First-principles data

interstitial O near the monoclinic ZrO2(001)/amorphous SiO2 interface, depth of 4.1 Å in amorphous SiO2 from interface 1, 2 Si neighbor(s) in charge state 0, 2 Si neighbor(s) in charge state -2 / HSE (remark: one site in one model; the defect moves or rebonds away from this site) / net spin moment (charge state -1) 1 μB / length of the O atom's shortest bond, to Si (charge state -1) 1.597 Å / intrinsic atomic orbital (IAO) charge of the O atom (charge state -1) -0.93 e / largest Hirshfeld spin of one atom, on O (charge state -1) 0.83 μB
gaseous Ru(cod)(CO), name: carbonyl(1,5-cyclooctadiene)ruthenium / binary-encounter-Bethe (BEB) theory on G0W0 levels//ωB97X-D3(BJ) (remark: not checked against measurements) / total electron-impact ionization cross section at 50 eV 31.8 Å² / total electron-impact ionization cross section at 70 eV 33.3 Å² / total electron-impact ionization cross section at 100 eV 32.2 Å² / total electron-impact ionization cross section at 200 eV 25.5 Å² / total electron-impact ionization cross section at 500 eV 15.0 Å² / total electron-impact ionization cross section at 1000 eV 9.08 Å²